DFT results

| Formula | Space group | Functional | Tensile modulus [GPa] |
|---|---|---|---|
| Ag3Hg2In3Te8 | #81 | r2SCAN+rVV10 | 36 |
| KInTe2 | I4/mcm | r2SCAN+rVV10 | 34 |